Q: What does DFT (r2SCAN) give for Hf8Ni2Al9 (P-6m2)?
A: The magnetic moment per atom is 0.00 μB/atom.

Task: estimate the r²SCAN+U result for Cs4Cr3Cl12 (Cm) (remark: the magnetic order is undecided).
Answer: magnetic moment per atom 0.21 μB/atom

Task: estimate the r²SCANh result for Pb2ZnWO6 (Pnma).
Answer: magnetic moment per atom 0.00 μB/atom

Task: estimate the DFT-PBE result for NiCuBe2 (Fm-3m).
Answer: magnetic moment per atom 0.00 μB/atom